First-principles data

With HSE06-D3(BJ)//r2SCAN+rVV10, we obtain for the reaction Si2H6(g) → Si2H5* + H* (dissociative adsorption) at two bonded surface atoms (bare Ge and bare Ge) on Si(110) surface with its remaining dangling bonds terminated by H (1.25 nm² cell) (remark: r2SCAN+rVV10 missed its lab check on barriers) an activation barrier (from the adsorbed state) of 0.65 eV, a transition-state energy (relative to the separated reactants) of 0.07 eV, a reverse barrier of 2.05 eV and an overall barrier (largest rise from any state to a later one) of 0.65 eV.
Calculations on the reaction O-H* + BuCCH → O-(BuCCH·H)* (BuCCH = 1-hexyne) on amorphous SiO<sub>2</sub> surface with an OH density of 4.1 nm⁻² (1.45 nm² cell) with r2SCAN+rVV10 (remark: this method missed its lab check on barriers; one patch of a glass that a learned potential made; the slab has a lower form) yield an activation barrier (from the adsorbed state) of 1.51 eV and a transition-state energy (relative to the separated reactants) of 0.55 eV.
With ωB97M-V//r2SCAN+rVV10, we obtain for the reaction PH3(g) + H* → PH2* + H2(g) (exchange with a surface group; the two bonds swap partners) at a surface Si atom on H/Si(001)-(2×1) with ε∥ = −3.0% (2.22 nm² cell) (remark: not checked against measurements) an activation barrier (from the adsorbed state) of 2.55 eV, a transition-state energy (relative to the separated reactants) of 2.31 eV, a reverse barrier (from the adsorbed products) of 2.56 eV and an overall barrier (largest rise from any state to a later one, desorption included) of 2.55 eV.
Calculations on the etch step (*N)2(*NH)SiF + HF(g) + NH3(g) → (*N)2SiF2···*NH2 + NH3(g) (HF adding across the Si-N back bond (to *NH), with NH3 as the proton's relay) on β-Si<sub>3</sub>N<sub>4</sub>(0001) surface with 6.0 F atoms and 6.0 NH groups per nm² (1.50 nm² cell) with RPBE//r2SCAN+rVV10 (remark: r2SCAN+rVV10 missed its lab check on barriers) yield an activation barrier (from the adsorbed state) of 1.63 eV, a transition-state energy (relative to the separated reactants) of 1.08 eV, a reverse barrier (from the adsorbed products) of 0.40 eV and an overall barrier (largest rise from any state to a later one, desorption included) of 1.63 eV.
With r2SCAN+rVV10, we obtain for the reaction Ru(dmbd)(CO)2* + H2 → Ru(dmbd)(CO)2(H2) (which leaves the surface) on amorphous Al<sub>2</sub>O<sub>3</sub> (7.2 OH/nm²) after the reaction Ru(dmbd)(CO)<sub>3</sub> → Ru(dmbd)(CO)<sub>2</sub>* + CO (1.11 nm² cell) (remark: not checked against measurements; one patch of a glass that a learned potential made; the slab has a lower form) an activation barrier (from the adsorbed state) of 0.75 eV, a transition-state energy (relative to the separated reactants) of 0.65 eV, a reaction energy (from the separated reactants to the adsorbed products) of 0.16 eV, a reaction energy (from the separated reactants to the separated products) of 0.96 eV and a desorption energy of the gaseous product of 0.80 eV.
Calculations on the etch step *Hf + *NH2 + HF(g) + NH3(g) → *Hf-F + NH3(g) + NH3(g) (HF turning NH2 into NH3, with NH3 as the proton's relay) on aminated monoclinic HfO2(001), with 3.8 bridging NH2 and 3.8 bridging OH per nm² (1.06 nm² cell) with RPBE//r2SCAN+rVV10 (remark: not checked against measurements; a lower path may exist; the surface is metastable, as it has a lower form) yield an activation barrier (from the adsorbed state) of 0.08 eV, a transition-state energy (relative to the separated reactants) of -0.30 eV and a reverse barrier (from the adsorbed products) of 0.94 eV.
Calculations on the reaction H2(g) + Cl* → H* + HCl(g) (exchange with a surface group; the two bonds swap partners) at a surface C atom on otherwise H-covered 4H-SiC(000-1) (a neighbouring C bears H, 0.98 nm² cell) with r2SCAN+rVV10 (remark: not checked against measurements) yield an activation barrier (from the adsorbed state) of 2.67 eV, a transition-state energy (relative to the separated reactants) of 2.62 eV and a reverse barrier (from the adsorbed products) of 3.46 eV.
Calculations on the reaction OH* + H* → O* + H2(g) (elimination from an adsorbed fragment; the group's H leaves with the other site's H) at two neighbouring top atoms (Ga-OH and Ga-H) on GaN(0001) with co-adsorbed H on surrounding sites (H on three top atoms in four, 1.05 nm² cell) with RPBE//r2SCAN+rVV10 (remark: not checked against measurements; the surface rearranged as it relaxed) yield an activation barrier of 1.45 eV and a reverse barrier (from the adsorbed products) of 0.42 eV.